Calculated properties

Compound & Space group & Functional & Partial DOS of La 5d states at E$_{F}$ per eV and La atom & Partial DOS of La 4f states at E$_{F}$ per eV and La atom & Partial DOS of Ni 3d states at E$_{F}$ per eV and Ni atom & Partial DOS of Ga 4s states at E$_{F}$ per eV and Ga atom & Partial DOS of Ga 4p states at E$_{F}$ per eV and Ga atom & Partial DOS of Al 3p states at E$_{F}$ per eV and Al atom \\
\hline
La$_{2}$Ni$_{4}$GaAl & P$\bar{3}$m1 & r2SCAN & 0.71 & 0.094 & 0.49 & 0.037 & 0.55 & 0.65 \\